compound	symmetry	functional	mean Li–neighbor distance (5 nearest neighbors) [Å]	mean Na–neighbor distance (5 nearest neighbors) [Å]
NaLi3O4	Cm	r²SCAN	2.075	2.184